Computed values

Crystal	Symmetry	Functional	Formation energy per nitrogen atom in the random phase approximation [eV]
β-Li3N	-	derived from the RPA on formation and cohesion (on PBEsol's orbitals)	-1.69
triclinic CrN3Sr2	P-1, No. 2	derived from the RPA on formation and cohesion (on PBEsol's orbitals)	-1.90
monoclinic B2Li5N4Na	P21, No. 4	derived from the RPA on formation and cohesion (on PBEsol's orbitals)	-2.51
MgMoN2	P63/mmc	derived from the RPA on formation and cohesion (on PBEsol's orbitals)	-1.88